Computed values

* Fm-3m Ca(100) on P4/nmm LaCuOS(001), fit 2: r²SCAN+rVV10 (remark: this method failed a lab check: work of separation) work per unit area to separate the interface into two free surfaces 2.55 J/m^2
* cubic ScPtSb (110) on a tetragonal Sr₂ZnN₂ (001) substrate: r²SCAN+rVV10 work per unit area to separate the interface into two free surfaces 1.09 J/m^2, minimum distance across the interface d_min 2.07 Å, interfacial dipole 2.63 eV
* P-43m Cu3NbSe4(110) on Fd-3m La2Hf2O7(110): r²SCAN+rVV10 work per unit area to separate the interface into two free surfaces 0.694 J/m^2, minimum distance across the interface d_min 1.90 Å, interfacial dipole 1.35 eV
* bcc Li (110) on a L12 ThRh₃ (111) substrate: r²SCAN+rVV10 work per unit area to separate the interface into two free surfaces 2.11 J/m^2, minimum distance across the interface d_min 2.37 Å, Φ(film) − Φ(substrate) -0.697 eV
* bcc Nb (100) on a fcc Pd (111) substrate, lattice match 2: r²SCAN+rVV10 work per unit area to separate the interface into two free surfaces 4.76 J/m^2, minimum distance across the interface d_min 2.51 Å, Φ(film) − Φ(substrate) -1.69 eV
* P2/c ZnWO4(111) on P21/c TaON(11-1): r²SCAN+rVV10 work per unit area to separate the interface into two free surfaces 1.70 J/m^2, minimum distance across the interface d_min 2.02 Å, interfacial dipole 0.560 eV
* tetragonal AlGaAs₂ (100) [zincblende (110)] on a tetragonal CuGaS₂ (101) substrate: r²SCAN+rVV10 work per unit area to separate the interface into two free surfaces 0.981 J/m^2, minimum distance across the interface d_min 2.31 Å, interfacial dipole -0.282 eV
* cubic InSb (110) on a hexagonal CdS (112̄0) substrate: r²SCAN+rVV10 work per unit area to separate the interface into two free surfaces 0.379 J/m^2, minimum distance across the interface d_min 2.53 Å, interfacial dipole -0.233 eV
* fcc Ni (111) on a rock-salt NiO (100) substrate: r²SCAN+rVV10 (remark: this method failed a lab check: work of separation) work per unit area to separate the interface into two free surfaces 2.02 J/m^2
* hexagonal C (0001) on a rhombohedral Bi₃Se₄ (0001) substrate: r²SCAN+rVV10 work per unit area to separate the interface into two free surfaces 0.286 J/m^2, minimum distance across the interface d_min 3.69 Å, Φ(film) − Φ(substrate) -0.307 eV
* orthorhombic BaTiO₃ (100) on a hexagonal WSe₂ (0001) substrate: r²SCAN+rVV10 work per unit area to separate the interface into two free surfaces 0.507 J/m^2, minimum distance across the interface d_min 2.97 Å
* cubic TiN (100) on an α-Nd₂S₃ (101) substrate: r²SCAN+rVV10 (remark: this method failed a lab check: work of separation) work per unit area to separate the interface into two free surfaces 0.597 J/m^2
* rhombohedral Sb₂Te₂Se (0001) on a trigonal Tm₂O₂S (0001) substrate: r²SCAN+rVV10 work per unit area to separate the interface into two free surfaces 0.323 J/m^2, minimum distance across the interface d_min 3.29 Å, interfacial dipole -0.0675 eV
* P42/mnm SnO2(100) on R-3c AlF3(01-12): r²SCAN+rVV10 work per unit area to separate the interface into two free surfaces 1.41 J/m^2, minimum distance across the interface d_min 1.93 Å, interfacial dipole -2.25 eV
* cubic TiC (100) on a hexagonal AlN (101̄0) substrate: r²SCAN+rVV10 (remark: this method failed a lab check: work of separation) work per unit area to separate the interface into two free surfaces 1.56 J/m^2
* cubic Ir (100) on a hexagonal YCuO₂ (112̄2) substrate: r²SCAN+rVV10 (remark: this method failed a lab check: work of separation) work per unit area to separate the interface into two free surfaces 2.07 J/m^2
* tetragonal AgGaSe₂ (101) on a tetragonal AlInAs₂ (100) [zincblende (110)] substrate: r²SCAN+rVV10 work per unit area to separate the interface into two free surfaces 0.690 J/m^2, minimum distance across the interface d_min 2.42 Å, interfacial dipole 0.220 eV
* rhombohedral La₄Ti₃O₁₂ (011̄2) on a tetragonal MgF₂ (101) substrate: r²SCAN+rVV10 work per unit area to separate the interface into two free surfaces 1.39 J/m^2, minimum distance across the interface d_min 1.97 Å, interfacial dipole -3.01 eV
* Rh (001)/MoN (101̄0): r²SCAN+rVV10 reversible work per unit area to separate the interface into two free surfaces 3.86 J/m^2, effective work of adhesion min(W_sep, 2γ_metal) 3.86 J/m^2, Young's contact angle 75.2 °, interlayer distance at the interface 1.63 Å
* cubic GaN (110) on a cubic BaF₂ (110) substrate, lattice match 2: r²SCAN+rVV10 work per unit area to separate the interface into two free surfaces 0.711 J/m^2, minimum distance across the interface d_min 1.91 Å, interfacial dipole 2.08 eV
* Pmmn Ag3Sn(021) on P-6m2 WN(0001): r²SCAN+rVV10 work per unit area to separate the interface into two free surfaces 3.59 J/m^2, minimum distance across the interface d_min 2.87 Å, Φ(film) − Φ(substrate) -0.828 eV
* Fm-3m K2SiF6(110) on P-43m Cu3VS4(110): r²SCAN+rVV10 work per unit area to separate the interface into two free surfaces 0.588 J/m^2, minimum distance across the interface d_min 2.02 Å, interfacial dipole -0.399 eV
* Fm-3m Ag(110) on P63/m Nb3Se4(10-10): r²SCAN+rVV10 work per unit area to separate the interface into two free surfaces 1.17 J/m^2, minimum distance across the interface d_min 2.56 Å, Φ(film) − Φ(substrate) 0.634 eV
* GaSe (0001) [P6₃/mmc] on a tetragonal CuInS₂ (101) substrate: r²SCAN+rVV10 work per unit area to separate the interface into two free surfaces 0.209 J/m^2, minimum distance across the interface d_min 3.32 Å, interfacial dipole -0.0529 eV